Relaxed structures from a DFT study of Lu on Hf's site next to W on Hf's site in HfO2 (P21/c)

They can include metastable forms and reference structures, such as a clean host or a free molecule. Learned potentials proposed many of the starting structures, and made any amorphous part.

A periodic cell (Hf46LuO96W, charge +1), relaxed in r2SCAN:
144
Lattice="-4.2421 10.3633 -5.2226 4.2421 10.3633 5.2226 11.0983 -5.1817 -5.2226" pbc="T T T"
Hf 7.749 7.562 -8.913
O 6.129 6.474 -7.989
O 6.624 3.87 -7.782
O 6.662 9.13 -7.722
O 8.473 1.76 -7.001
O 3.376 6.921 -7.015
O 8.489 6.989 -7.027
Hf 5.085 2.806 -6.754
Hf -0.02 7.99 -6.74
Hf 5.114 7.979 -6.74
Hf 7.305 0.209 -6.314
Hf 2.203 5.402 -6.315
Lu 7.299 5.366 -6.342
Hf 2.207 10.583 -6.308
Hf 7.315 10.576 -6.303
O 9.056 9.542 -6.056
O 9.032 -0.853 -6.037
O 3.937 4.34 -6.045
O -1.195 9.493 -6.022
O 3.927 9.505 -6.036
O 9.179 4.359 -5.908
O 10.847 -3.847 -5.351
O 5.728 1.314 -5.334
O 10.875 1.365 -5.329
O 0.627 6.519 -5.336
O 10.805 6.464 -5.31
O 5.772 6.553 -5.252
O 0.628 11.702 -5.338
O 5.732 11.706 -5.328
O 10.849 11.697 -5.327
O 6.205 3.8 -5.086
O 1.121 9.037 -5.094
O 6.242 9.049 -5.106
O 8.063 0.907 -4.425
O 2.934 6.045 -4.406
O -2.183 11.227 -4.408
O 2.944 11.24 -4.423
O 8.041 11.209 -4.393
O 8.239 5.987 -4.281
Hf 9.768 -0.213 -4.129
W 9.748 4.925 -4.119
Hf 4.663 4.968 -4.133
Hf 4.652 10.143 -4.137
Hf 9.774 10.14 -4.143
Hf -0.46 10.152 -4.128
Hf 9.772 15.331 -4.132
Hf 6.817 2.346 -3.72
Hf 12.014 2.357 -3.68
Hf 1.767 7.554 -3.698
Hf 6.849 7.581 -3.672
Hf 11.993 7.554 -3.718
Hf 1.761 12.746 -3.703
Hf 6.874 12.733 -3.69
Hf 11.973 12.743 -3.7
O 8.656 3.54 -3.489
O 8.585 -1.7 -3.416
O 3.489 3.452 -3.425
O 3.485 8.639 -3.414
O 8.606 8.601 -3.45
O -1.652 8.668 -3.38
O -1.612 13.824 -3.446
O 3.494 13.816 -3.433
O 8.569 13.822 -3.43
O 10.388 6.319 -2.827
O 5.304 1.256 -2.733
O 10.405 1.279 -2.721
O 0.184 6.439 -2.722
O 5.297 6.426 -2.695
O 0.194 11.622 -2.719
O 5.297 11.601 -2.715
O 10.422 11.585 -2.718
O 5.31 16.802 -2.737
O 5.789 -1.25 -2.49
O 0.674 3.924 -2.497
O 5.813 3.919 -2.5
O 10.841 3.958 -2.541
O 0.679 9.1 -2.459
O 5.813 9.081 -2.51
O 10.897 9.066 -2.498
O 0.697 14.3 -2.509
O 5.795 14.288 -2.503
O 2.502 1.727 -1.801
O 7.627 1.75 -1.834
O 12.702 1.763 -1.778
O 2.493 6.908 -1.792
O 7.605 6.911 -1.798
O 12.678 6.924 -1.806
O 2.499 12.091 -1.802
O 7.605 12.089 -1.792
O 2.5 17.269 -1.8
Hf -0.898 2.806 -1.524
Hf 4.218 2.814 -1.521
Hf 9.348 2.785 -1.486
Hf -0.877 7.958 -1.53
Hf 4.214 7.98 -1.513
Hf 9.311 8.002 -1.52
Hf -0.905 13.169 -1.541
Hf 4.227 13.176 -1.525
Hf 1.324 0.221 -1.089
Hf 1.33 5.387 -1.084
Hf 6.435 5.392 -1.081
Hf 11.564 5.395 -1.074
Hf 1.333 10.597 -1.088
Hf 6.428 10.582 -1.086
Hf 1.327 15.762 -1.086
O 3.056 4.328 -0.817
O 8.17 4.314 -0.834
O 13.269 4.323 -0.817
O 3.03 9.487 -0.802
O 8.158 9.491 -0.819
O 3.05 14.681 -0.813
O 9.982 6.521 -0.153
O 4.867 6.52 -0.098
O 4.864 11.699 -0.114
O 5.365 3.85 0.107
O 10.478 3.84 0.098
O 0.236 3.857 0.112
O 5.355 9.03 0.104
O 10.47 9.035 0.117
O 0.248 14.189 0.105
O 5.365 14.211 0.109
O 0.247 19.392 0.094
O 0.215 9.095 0.233
O 2.066 6.039 0.824
O 7.182 6.042 0.811
O 12.276 6.045 0.81
O 2.073 11.244 0.798
O 7.172 11.22 0.809
O 2.066 16.41 0.821
Hf 3.801 4.969 1.094
Hf 8.902 4.968 1.081
Hf 8.891 10.136 1.093
Hf 3.792 10.15 1.087
Hf 3.786 15.326 1.083
Hf 6.002 7.555 1.527
Hf 11.123 7.565 1.527
Hf 6.004 12.739 1.523
O 2.61 8.647 1.81
O 7.725 8.63 1.799
O 2.608 13.812 1.793
O 4.423 6.446 2.51
O 4.425 11.624 2.496
O 4.928 9.112 2.716
Hf 3.364 7.994 3.705

A periodic cell (Hf46LuO96W, net moment 1 μB), relaxed in r2SCAN:
144
Lattice="-4.2421 10.3633 -5.2226 4.2421 10.3633 5.2226 11.0983 -5.1817 -5.2226" pbc="T T T"
Hf 7.749 7.558 -8.913
O 6.128 6.476 -7.992
O 6.621 3.872 -7.78
O 6.664 9.126 -7.723
O 8.476 1.743 -7.012
O 3.372 6.918 -7.012
O 8.495 6.983 -7.04
Hf 5.086 2.809 -6.752
Hf -0.02 7.99 -6.74
Hf 5.114 7.977 -6.739
Hf 7.306 0.211 -6.316
Hf 2.197 5.401 -6.311
Lu 7.303 5.372 -6.322
Hf 2.209 10.583 -6.308
Hf 7.313 10.583 -6.307
O 9.051 9.536 -6.051
O 9.032 -0.86 -6.033
O 3.925 4.334 -6.042
O -1.195 9.494 -6.024
O 3.928 9.503 -6.036
O 9.145 4.315 -5.925
O 10.851 -3.847 -5.353
O 5.735 1.316 -5.336
O 10.867 1.35 -5.332
O 0.621 6.519 -5.334
O 10.819 6.477 -5.313
O 5.739 6.552 -5.261
O 0.628 11.699 -5.337
O 5.733 11.703 -5.333
O 10.85 11.704 -5.33
O 6.19 3.799 -5.084
O 1.12 9.033 -5.101
O 6.248 9.043 -5.109
O 8.062 0.893 -4.42
O 2.926 6.038 -4.403
O -2.18 11.227 -4.412
O 2.941 11.23 -4.415
O 8.048 11.23 -4.407
O 8.212 6.06 -4.305
Hf 9.771 -0.216 -4.129
W 9.753 4.927 -4.147
Hf 4.663 4.97 -4.132
Hf -0.458 10.148 -4.129
Hf 4.661 10.139 -4.137
Hf 9.773 10.145 -4.138
Hf 9.766 15.334 -4.136
Hf 6.847 2.361 -3.715
Hf 12.003 2.37 -3.692
Hf 11.968 7.534 -3.706
Hf 1.763 7.552 -3.698
Hf 6.88 7.558 -3.684
Hf 1.761 12.74 -3.7
Hf 6.87 12.736 -3.697
Hf 11.971 12.746 -3.698
O 8.654 3.499 -3.454
O 8.585 -1.703 -3.415
O 3.486 3.453 -3.422
O 3.487 8.633 -3.422
O -1.649 8.662 -3.389
O 8.59 8.655 -3.419
O -1.613 13.827 -3.446
O 3.491 13.811 -3.431
O 8.562 13.832 -3.426
O 10.363 6.404 -2.754
O 5.309 1.26 -2.731
O 10.412 1.273 -2.723
O 0.189 6.431 -2.723
O 5.301 6.428 -2.699
O 0.193 11.619 -2.719
O 5.297 11.609 -2.721
O 10.415 11.596 -2.721
O 5.304 16.803 -2.725
O 5.79 -1.249 -2.491
O 0.676 3.921 -2.497
O 5.81 3.924 -2.496
O 10.865 3.96 -2.545
O 0.683 9.099 -2.48
O 5.805 9.094 -2.506
O 10.907 9.086 -2.497
O 0.695 14.298 -2.505
O 5.79 14.291 -2.502
O 2.504 1.728 -1.799
O 7.623 1.746 -1.817
O 12.709 1.758 -1.789
O 2.495 6.911 -1.792
O 7.596 6.927 -1.779
O 12.699 6.912 -1.804
O 2.496 12.091 -1.798
O 7.606 12.089 -1.798
O 2.497 17.272 -1.795
Hf -0.899 2.807 -1.528
Hf 4.224 2.812 -1.523
Hf 9.344 2.804 -1.505
Hf -0.878 7.966 -1.524
Hf 4.222 7.984 -1.521
Hf 9.327 7.99 -1.524
Hf -0.904 13.17 -1.536
Hf 4.223 13.17 -1.525
Hf 1.324 0.221 -1.09
Hf 1.33 5.39 -1.086
Hf 6.435 5.398 -1.081
Hf 11.542 5.404 -1.09
Hf 1.324 10.585 -1.081
Hf 6.437 10.577 -1.089
Hf 1.323 15.762 -1.084
O 3.058 4.328 -0.82
O 8.164 4.32 -0.822
O 13.263 4.325 -0.82
O 3.042 9.495 -0.811
O 8.161 9.499 -0.809
O 3.049 14.682 -0.815
O 4.866 6.522 -0.101
O 9.973 6.519 -0.12
O 4.868 11.698 -0.115
O 5.363 3.848 0.11
O 10.474 3.844 0.097
O 0.241 3.855 0.111
O 5.359 9.029 0.107
O 10.474 9.029 0.116
O 0.244 14.192 0.112
O 5.359 14.209 0.111
O 0.244 19.397 0.094
O 0.241 9.065 0.172
O 2.066 6.044 0.819
O 7.174 6.038 0.823
O 12.277 6.051 0.805
O 2.074 11.238 0.802
O 7.175 11.224 0.813
O 2.063 16.408 0.819
Hf 3.798 4.97 1.092
Hf 8.9 4.968 1.087
Hf 8.896 10.14 1.088
Hf 3.791 10.15 1.083
Hf 3.778 15.32 1.087
Hf 6.001 7.557 1.528
Hf 11.121 7.561 1.53
Hf 6.006 12.739 1.523
O 2.618 8.64 1.8
O 7.726 8.632 1.801
O 2.601 13.81 1.796
O 4.425 6.444 2.508
O 4.43 11.622 2.493
O 4.928 9.112 2.717
Hf 3.355 7.999 3.702

A periodic cell (Hf46LuO96W, charge -1, net moment 2 μB), relaxed in r2SCAN:
144
Lattice="-4.2421 10.3633 -5.2226 4.2421 10.3633 5.2226 11.0983 -5.1817 -5.2226" pbc="T T T"
Hf 7.75 7.554 -8.909
O 6.132 6.472 -7.99
O 6.619 3.868 -7.776
O 6.664 9.123 -7.723
O 8.481 1.728 -7.017
O 3.365 6.916 -7.01
O 8.502 6.978 -7.042
Hf 5.084 2.805 -6.75
Hf -0.019 7.99 -6.744
Hf 5.114 7.972 -6.738
Hf 7.308 0.212 -6.314
Hf 2.194 5.399 -6.309
Lu 7.311 5.365 -6.299
Hf 2.204 10.579 -6.307
Hf 7.306 10.59 -6.311
O 9.036 -0.867 -6.032
O 3.913 4.326 -6.043
O -1.194 9.496 -6.026
O 3.927 9.499 -6.037
O 9.05 9.535 -6.048
O 9.129 4.278 -5.928
O 10.856 -3.849 -5.35
O 5.734 1.31 -5.345
O 10.853 1.334 -5.33
O 0.618 6.52 -5.334
O 5.702 6.548 -5.273
O 10.833 6.504 -5.312
O 0.626 11.697 -5.331
O 5.73 11.704 -5.341
O 10.852 11.707 -5.331
O 6.169 3.792 -5.085
O 1.117 9.027 -5.108
O 6.251 9.036 -5.113
O 8.044 0.855 -4.409
O 2.917 6.029 -4.399
O -2.177 11.226 -4.411
O 2.933 11.217 -4.403
O 8.046 11.233 -4.409
O 8.133 6.044 -4.3
W 9.802 4.959 -4.157
Hf 9.769 -0.22 -4.129
Hf 4.663 4.967 -4.132
Hf -0.457 10.145 -4.128
Hf 4.668 10.138 -4.141
Hf 9.77 10.144 -4.135
Hf 9.767 15.33 -4.133
Hf 6.884 2.38 -3.703
Hf 11.987 2.381 -3.704
Hf 6.892 7.53 -3.696
Hf 11.972 7.537 -3.696
Hf 1.763 7.552 -3.698
Hf 1.761 12.736 -3.696
Hf 6.863 12.738 -3.709
Hf 11.973 12.745 -3.693
O 8.588 -1.718 -3.417
O 3.48 3.451 -3.421
O 8.598 3.456 -3.423
O 3.491 8.625 -3.431
O -1.646 8.657 -3.393
O 8.596 8.652 -3.416
O -1.613 13.829 -3.445
O 3.488 13.808 -3.431
O 8.558 13.832 -3.43
O 5.304 1.257 -2.722
O 10.415 1.267 -2.727
O 0.195 6.427 -2.724
O 5.298 6.429 -2.699
O 10.401 6.442 -2.706
O 0.191 11.617 -2.716
O 5.294 11.616 -2.727
O 10.41 11.601 -2.724
O 5.298 16.802 -2.72
O 5.793 -1.252 -2.494
O 0.683 3.921 -2.497
O 5.791 3.927 -2.487
O 10.897 3.958 -2.549
O 0.686 9.103 -2.501
O 5.798 9.106 -2.504
O 10.914 9.098 -2.495
O 0.693 14.297 -2.502
O 5.788 14.292 -2.505
O 2.501 1.727 -1.797
O 7.612 1.734 -1.79
O 12.714 1.754 -1.792
O 2.495 6.918 -1.79
O 7.589 6.939 -1.761
O 12.727 6.906 -1.801
O 2.495 12.1 -1.794
O 7.6 12.091 -1.804
O 2.495 17.278 -1.792
Hf -0.89 2.807 -1.524
Hf 4.227 2.808 -1.524
Hf 9.325 2.829 -1.544
Hf -0.876 7.979 -1.509
Hf 4.229 7.989 -1.526
Hf 9.333 7.985 -1.521
Hf -0.902 13.174 -1.53
Hf 4.221 13.169 -1.526
Hf 1.324 0.219 -1.089
Hf 1.329 5.394 -1.084
Hf 6.434 5.401 -1.083
Hf 11.54 5.408 -1.094
Hf 1.321 10.576 -1.079
Hf 6.44 10.576 -1.093
Hf 1.322 15.763 -1.082
O 3.058 4.329 -0.821
O 8.154 4.327 -0.806
O 13.269 4.326 -0.821
O 3.063 9.513 -0.826
O 8.165 9.509 -0.811
O 3.051 14.687 -0.818
O 4.865 6.524 -0.102
O 9.968 6.516 -0.105
O 4.872 11.699 -0.117
O 5.36 3.846 0.115
O 10.47 3.85 0.09
O 0.247 3.85 0.113
O 0.32 9.035 0.115
O 5.365 9.028 0.11
O 10.473 9.019 0.114
O 0.248 14.205 0.117
O 5.356 14.207 0.111
O 0.247 19.397 0.097
O 2.064 6.046 0.816
O 7.168 6.035 0.832
O 12.278 6.049 0.807
O 2.079 11.237 0.805
O 7.177 11.224 0.815
O 2.065 16.41 0.817
Hf 3.794 4.971 1.09
Hf 8.898 4.967 1.087
Hf 3.791 10.149 1.081
Hf 8.906 10.15 1.086
Hf 3.78 15.323 1.089
Hf 6.003 7.559 1.528
Hf 11.12 7.557 1.531
Hf 6.006 12.737 1.522
O 2.627 8.634 1.793
O 7.729 8.634 1.798
O 2.609 13.815 1.799
O 4.428 6.442 2.507
O 4.433 11.619 2.492
O 4.931 9.111 2.719
Hf 3.35 7.998 3.699
